DFT results

DFT (LDA) predicts that orthorhombic WAlO4 (Cmmm, No. 65) has a N(E) within ~0.2 eV of E_F of 0.222 states/eV per atom. DFT-r2SCAN gives SnGe2 (P-3m1) (-1% biaxial strain in the (0001) plane) a N(E) within ~0.2 eV of E_F of 0.030 states/eV per atom, a total energy per atom referenced to zero strain of 2.354 meV/atom and a ⟨σ_∥⟩ (tension positive) of -1.435 GPa. r2SCAN+rVV10 predicts that orthorhombic TaVMn (Imma, No. 74) has a N(E) within ~0.2 eV of E_F of 0.820 states/eV per atom. DFT-PBEsol predicts that LaPtC2 (Amm2) has a N(E) within ~0.2 eV of E_F of 0.388 states/eV per atom, an average v_F of 3.404 10⁵ m/s, a Voigt–Reuss–Hill shear modulus of 77.82 GPa, an aggregate Young's modulus Y (VRH) of 199.1 GPa, an orientationally averaged unscreened plasma frequency of 2.997 eV and a direction-averaged resistivity scaling figure of merit (ρ_0λ) of 21.00 10⁻¹⁶ Ω m². WC gives hexagonal ZrNbC (P-62m, No. 189) (in the unit cell of ZrWC) a N(E) within ~0.2 eV of E_F of 0.828 states/eV per atom. HISS gives hexagonal MgAg6Al (P-6m2, No. 187) a N(E) within ~0.2 eV of E_F of 0.271 states/eV per atom. LDA (VWN) gives ZrZn (Pnma) a N(E) within ~0.2 eV of E_F of 0.667 states/eV per atom. DFT-HSE06 gives hexagonal W2AlC (P6_3/mmc, No. 194) (in the unit cell of Ti2AlC) a N(E) within ~0.2 eV of E_F of 0.452 states/eV per atom. r2SCAN+SOC gives tetragonal NbIr2 (I4/mmm, No. 139) a N(E) within ~0.2 eV of E_F of 1.230 states/eV per atom and an average v_F of 2.740 10⁵ m/s. DFT-PBEsol predicts that β1-Cu3Al has a N(E) within ~0.2 eV of E_F of 0.266 states/eV per atom and an average v_F of 11.75 10⁵ m/s. rMS-RPBEl gives tetragonal Y2HfN3 (I4/mmm, No. 139) a N(E) within ~0.2 eV of E_F of 0.178 states/eV per atom. DFT-HSE06 gives tetragonal TaRu2Pt (I-4m2, No. 119) a N(E) within ~0.2 eV of E_F of 0.419 states/eV per atom, an average v_F of 5.759 10⁵ m/s, a Voigt–Reuss–Hill shear modulus of 180.9 GPa, an aggregate Young's modulus Y (VRH) of 454.5 GPa, an elastic stiffness c11 of 461.0 GPa and an elastic stiffness c12 of 256.4 GPa. SCAN gives cubic PtGe2 (Fm-3m, No. 225) (in the unit cell of PtSn2) a N(E) within ~0.2 eV of E_F of 0.469 states/eV per atom and an average v_F of 7.531 10⁵ m/s. DFT-r2SCAN gives tetragonal Ti4Cr (I4/m, No. 87) (+3% biaxial strain parallel to (001)) a N(E) within ~0.2 eV of E_F of 1.282 states/eV per atom, a total energy per atom referenced to zero strain of 17.97 meV/atom and a ⟨σ_∥⟩ (tension positive) of 5.725 GPa. AM05 predicts that YAu3B2 (P6/mmm) (on the lattice of YIr3B2) has a N(E) within ~0.2 eV of E_F of 0.475 states/eV per atom. DFT-HSE06 predicts that Zr3Pt2RuZn3 (P-62m) has a N(E) within ~0.2 eV of E_F of 0.602 states/eV per atom. DFT-HSE06 gives hexagonal Nb2CdC (P6_3/mmc, No. 194) a N(E) within ~0.2 eV of E_F of 0.312 states/eV per atom. vdW-DF3-opt2 gives TaPdSi (P-62m) (on the lattice of ZrPdSi) a N(E) within ~0.2 eV of E_F of 0.854 states/eV per atom. DFT (LDA) predicts that tetragonal MgLa (P4/nmm, No. 129) has a N(E) within ~0.2 eV of E_F of 1.165 states/eV per atom. DFT-r2SCAN predicts that L12 AuPd3 (Pm-3m) has a N(E) within ~0.2 eV of E_F of 1.242 states/eV per atom and an average v_F of 2.967 10⁵ m/s. AM05 gives Ti2SiC (P4/mmm) (+1% uniaxial strain along [100]) a N(E) within ~0.2 eV of E_F of 0.224 states/eV per atom and an average v_F of 3.253 10⁵ m/s. DFT-r2SCAN predicts that tetragonal LaCoP (I4_1md, No. 109) (-1.6% biaxial strain parallel to (001)) has a N(E) within ~0.2 eV of E_F of 0.925 states/eV per atom, a total energy per atom referenced to zero strain of 5.401 meV/atom and a ⟨σ_∥⟩ (tension positive) of -3.055 GPa. HISS gives monoclinic InGa2AlN2As2 (Pm, No. 6) (at a pressure of 4 GPa) a N(E) within ~0.2 eV of E_F of 0.058 states/eV per atom. HISS predicts that MgZnAl (Imma) has a N(E) within ~0.2 eV of E_F of 0.308 states/eV per atom.